Computed values

Task: estimate the SevenNet-l3i5 (machine-learned potential) result for tetragonal Ir$_2$PtNi (P4/mmm).
Answer: volume 14.0 Å³/atom

Q: What does PET-MAD-S 1.6 (machine-learned potential) give for tetragonal Sc$_2$Cu$_2$Al (P4/mbm)?
A: The volume is 17.0 Å³/atom.